Calculated properties

When NbCr2C2N (space group Amm2) is calculated with rMS-RPBEl, the atomic volume is 9 A^3/atom.
When AgTaCl6 (space group R-3) (+0.75% biaxial strain in the (0001) plane) is calculated with BEEF-vdW, the atomic volume is 28 A^3/atom.